Formula	Space group	System	Theory	Remark	Workfunction [eV]
(1 0 0)-oriented TiNbO4 surface	I-4m2	t_film = 5.9 Å	HSEsol	doubtful: this k-mesh is coarse for a metal	3.74